{"formula": "hydroxylated (101) face of α-cristobalite SiO2 with 4.9 OH nm⁻² present as single silanols", "case": "band of the symmetric C-H stretch of CH2 bonded to C and O (one mode per cell) at the reacting site after the step O-H* + SiMe3(OEt) → O-SiMe2(OEt)* + CH4, 1.6 nm² cell", "xc": "rev-vdW-DF2", "remark": "such values missed their lab check in r2SCAN+rVV10; the product may have lower forms", "harm. freq. [cm⁻¹]": 2915}